{"compound": "rhombohedral silver aluminum disulfide (AgAlS₂)", "space_group": "R-3m, #166", "system": "-1.2% uniaxial strain along [1-100]", "method": "MACE-MPA-0 (machine-learned potential)", "energy relative to the unstrained structure [meV atom⁻¹]": 0.652, "uniaxial stress σ (positive in tension) [GPa]": -0.845}
{"compound": "Sn2S3Se", "space_group": "Ima2", "system": "-3% biaxial strain in the (001) plane", "method": "PET-MAD-S 1.6 (machine-learned potential)", "energy relative to the unstrained structure [meV atom⁻¹]": 13.64, "average in-plane stress (tensile positive) [GPa]": -3.072}
{"compound": "orthorhombic ordered Sn₀.₅Ge₀.₂Si₀.₃", "space_group": "Imm2, #44", "system": "-1.6% biaxial strain in the (100) plane", "method": "HISS", "energy relative to the unstrained structure [meV atom⁻¹]": 6.654, "average in-plane stress (tensile positive) [GPa]": -2.458}
{"compound": "GaAlB2N4", "space_group": "Amm2", "system": "-1.6% biaxial strain in the (001) plane", "method": "DFT-PBEsol", "energy relative to the unstrained structure [meV atom⁻¹]": 6.712, "average in-plane stress (tensile positive) [GPa]": -8.163}